Calculated properties

DFT (PBEsol) predicts that Cd2SnSiAs4 in I-4 has an elastic constant C44 of 37.46 GPa, a Poisson's ratio (Hill average) of 0.302, a longitudinal speed of sound in a polycrystal of 4.232 km/s, a transverse speed of sound in a polycrystal of 2.254 km/s and an elastic Debye temperature of 253.9 K.
DFT (PBEsol) predicts that zircon-type calcium chromate has an elastic constant C44 of 32.41 GPa, a Poisson's ratio (Hill average) of 0.332, a longitudinal speed of sound in a polycrystal of 6.053 km/s, a transverse speed of sound in a polycrystal of 3.039 km/s and an elastic Debye temperature of 425.8 K.
PET-OMat-S+D3(BJ) (machine-learned potential) predicts that Li2 Na1 P2 Y1 in P-3m1 has an elastic constant C44 of 58.05 GPa, a Poisson's ratio (Hill average) of 0.145, a longitudinal speed of sound in a polycrystal of 6.360 km/s, a transverse speed of sound in a polycrystal of 4.098 km/s and an elastic Debye temperature of 525.2 K.
PET-MAD-S 1.6 (machine-learned potential) predicts that C1 N3 Nb1 Ti3 in R3m has an elastic constant C44 of 180.9 GPa, a Poisson's ratio (Hill average) of 0.252, a longitudinal speed of sound in a polycrystal of 8.723 km/s, a transverse speed of sound in a polycrystal of 5.026 km/s and an elastic Debye temperature of 770.3 K.
PET-OMat-S (machine-learned potential) gives Ta2RuN in P-6m2 an elastic constant C44 of 46.75 GPa, a Poisson's ratio (Hill average) of 0.346, a longitudinal speed of sound in a polycrystal of 5.102 km/s, a transverse speed of sound in a polycrystal of 2.476 km/s and an elastic Debye temperature of 346.2 K.
PET-OMAD-S (machine-learned potential) gives Ag3 Rh4 Ti1 in P4/mmm an elastic constant C44 of 88.29 GPa, a Poisson's ratio (Hill average) of 0.322, a longitudinal speed of sound in a polycrystal of 5.098 km/s, a transverse speed of sound in a polycrystal of 2.612 km/s and an elastic Debye temperature of 355.7 K.
PET-MAD-S 1.6 (machine-learned potential) predicts that Bi1 Na1 Se1 Te1 in R3m has an elastic constant C44 of 18.03 GPa, a Poisson's ratio (Hill average) of 0.259, a longitudinal speed of sound in a polycrystal of 3.067 km/s, a transverse speed of sound in a polycrystal of 1.750 km/s and an elastic Debye temperature of 186.3 K.
PET-OMAD-S (machine-learned potential) predicts that Al1 As1 Ga1 Sb1 in P3m1 has an elastic constant C44 of 25.34 GPa, a Poisson's ratio (Hill average) of 0.271, a Vickers hardness (empirical estimate) of 4.481 GPa, a longitudinal speed of sound in a polycrystal of 4.468 km/s, a transverse speed of sound in a polycrystal of 2.504 km/s and an elastic Debye temperature of 281.0 K.
PET-OMAD-S (machine-learned potential) gives AgCuZnSiTe4 in I-4 an elastic constant C44 of 27.76 GPa, a Poisson's ratio (Hill average) of 0.331, a longitudinal speed of sound in a polycrystal of 3.663 km/s, a transverse speed of sound in a polycrystal of 1.843 km/s and an elastic Debye temperature of 203.4 K.
SevenNet-l3i5 (machine-learned potential) predicts that Co1 Ni1 Sb4 W2 in P-3m1 (remark: doubtful: it relaxed to a cell whose proportions differ from the given one's by over 8%) has an elastic constant C44 of 70.65 GPa, a Poisson's ratio (Hill average) of 0.417, a longitudinal speed of sound in a polycrystal of 3.456 km/s, a transverse speed of sound in a polycrystal of 1.303 km/s and an elastic Debye temperature of 165.1 K.
PET-OMat-S (machine-learned potential) predicts that Ca1 In1 La2 N1 in P4/mmm has an elastic constant C44 of 45.95 GPa, a Poisson's ratio (Hill average) of 0.217, a longitudinal speed of sound in a polycrystal of 4.488 km/s, a transverse speed of sound in a polycrystal of 2.700 km/s and an elastic Debye temperature of 299.0 K.
SevenNet-0 (machine-learned potential) predicts that As1 Li1 Sn1 in R-3m has an elastic constant C44 of 15.92 GPa, a Poisson's ratio (Hill average) of 0.311, a longitudinal speed of sound in a polycrystal of 3.291 km/s, a transverse speed of sound in a polycrystal of 1.725 km/s and an elastic Debye temperature of 201.2 K.
PET-MAD-S 1.6 (machine-learned potential) gives Mo2Cu in I4/mmm an elastic constant C44 of 70.64 GPa, a Poisson's ratio (Hill average) of 0.322, a longitudinal speed of sound in a polycrystal of 5.755 km/s, a transverse speed of sound in a polycrystal of 2.950 km/s and an elastic Debye temperature of 402.3 K.
MACE-MPA-0 (machine-learned potential) predicts that Cu2 Ge1 Zr1 in P63/mmc has an elastic constant C44 of 55.04 GPa, a Poisson's ratio (Hill average) of 0.364, a longitudinal speed of sound in a polycrystal of 4.992 km/s, a transverse speed of sound in a polycrystal of 2.306 km/s and an elastic Debye temperature of 310.8 K.
SevenNet-0 (machine-learned potential) predicts that N5 Ta3 V2 in P-6m2 has an elastic constant C44 of 24.46 GPa, a Poisson's ratio (Hill average) of 0.377, a longitudinal speed of sound in a polycrystal of 5.718 km/s, a transverse speed of sound in a polycrystal of 2.538 km/s and an elastic Debye temperature of 393.1 K.
DFT (PBEsol) predicts that Br6 Cs1 Sb1 Zn1 in P312 has an elastic constant C44 of 5.07 GPa, a highest zone-centre vibration of the computed cell of 190.3 cm⁻¹, a Poisson's ratio (Hill average) of 0.344, a longitudinal speed of sound in a polycrystal of 2.279 km/s, a transverse speed of sound in a polycrystal of 1.110 km/s and an elastic Debye temperature of 110.5 K.
hybrid DFT (HSE06) gives Al1 Cu1 Y2 in Fm-3m an elastic constant C44 of 48.09 GPa, a Poisson's ratio (Hill average) of 0.254, a longitudinal speed of sound in a polycrystal of 4.952 km/s, a transverse speed of sound in a polycrystal of 2.845 km/s and an elastic Debye temperature of 330.9 K.
PET-OMat-S (machine-learned potential) gives TaHfMo4 in P-3m1 an elastic constant C44 of 79.52 GPa, a Poisson's ratio (Hill average) of 0.347, a longitudinal speed of sound in a polycrystal of 4.958 km/s, a transverse speed of sound in a polycrystal of 2.402 km/s and an elastic Debye temperature of 313.0 K.
MACE-MPA-0 (machine-learned potential) gives In3Tl3AlAs7 in R3m an elastic constant C44 of 12.81 GPa, a Poisson's ratio (Hill average) of 0.352, a longitudinal speed of sound in a polycrystal of 3.410 km/s, a transverse speed of sound in a polycrystal of 1.630 km/s and an elastic Debye temperature of 176.8 K.
MACE-MPA-0 (machine-learned potential) predicts that CsNbO3 (cesium niobate) in P4mm has an elastic constant C44 of 21.60 GPa, a Poisson's ratio (Hill average) of 0.346, a longitudinal speed of sound in a polycrystal of 4.203 km/s, a transverse speed of sound in a polycrystal of 2.041 km/s and an elastic Debye temperature of 254.7 K.
PET-MAD-S 1.6 (machine-learned potential) gives Li2 Rb2 Se1 Te1 in P4mm an elastic constant C44 of 10.45 GPa, a Poisson's ratio (Hill average) of 0.250, a longitudinal speed of sound in a polycrystal of 3.264 km/s, a transverse speed of sound in a polycrystal of 1.885 km/s and an elastic Debye temperature of 202.1 K.
SevenNet-l3i5 (machine-learned potential) predicts that Al2 Si1 Zr1 in I4/mmm has an elastic constant C44 of 25.22 GPa, a Poisson's ratio (Hill average) of 0.383, a longitudinal speed of sound in a polycrystal of 5.799 km/s, a transverse speed of sound in a polycrystal of 2.523 km/s and an elastic Debye temperature of 329.9 K.
MACE-MPA-0 (machine-learned potential) gives Ag6 In1 Sn1 in P-6m2 an elastic constant C44 of 19.69 GPa, a Poisson's ratio (Hill average) of 0.361, a longitudinal speed of sound in a polycrystal of 3.077 km/s, a transverse speed of sound in a polycrystal of 1.433 km/s and an elastic Debye temperature of 179.3 K.
DFT (r2SCAN) predicts that Ir2 O6 Sr1 in P-31m (remark: doubtful) has an elastic constant C44 of 38.13 GPa, a Poisson's ratio (Hill average) of 0.336, a longitudinal speed of sound in a polycrystal of 4.531 km/s, a transverse speed of sound in a polycrystal of 2.252 km/s and an elastic Debye temperature of 312.6 K.